formula & space group & system & theory & total spin magnetic moment of the cell [μB] & largest local magnetic moment (spin contribution) [μB] \\
\hline
monoclinic hafnium germanate & C2/c, #15 & Rh-on-Ge substitution (Rh$_{\mathrm{Ge}}$), substituted fraction x = 1/4 & MVS & 1.034 & 0.641 \\